crystal; system; theory; Si-P Wiberg bond order (bond to the leaving group); charge of the central Si in Knizia's intrinsic atomic orbital scheme [e]; leaving P atom charge (IAO) [e]
second transition state in the aqueous oxidation of the Si-P bond of SiH2(OH)-PH2 (a cluster model of phosphorus-doped silicon) by H2O2 with NH3; "3 further explicit waters, etchant at 1 mol/L, its parts already together, multistep oxidation; at this point: P-O forms, Si-P breaks, O-O breaks and H transfer"; ωB97M-V/SMD//B3LYP-D4; 0.64; 1.12; -0.29